{"compound": "ZnCdPbF6", "space_group": "P-31c, No. 163", "method": "HSE06", "theoretical direct band gap [eV]": 5.66, "bandgap calculated with spin–orbit coupling (SOC) [eV]": 4.95, "theoretical E_g^dir (with SOC) [eV]": 5.44}
{"compound": "Au2Pt2Pd5", "space_group": "P-1, No. 2", "method": "r2SCAN", "bandgap calculated with spin–orbit coupling (SOC) [eV]": 0.00}
{"compound": "C6H9Cl3O", "space_group": "P21/c, No. 14", "method": "r2SCAN+rVV10", "average Bader volume per C atom [Å^3]": 8.2, "average Bader volume per H atom [Å^3]": 6.8, "average Bader volume per O atom [Å^3]": 18.0, "average Bader volume per Cl atom [Å^3]": 28.8}
{"compound": "CoFeHf6", "space_group": "Amm2, No. 38", "method": "r2SCAN", "formation enthalpy [eV/atom]": -0.09}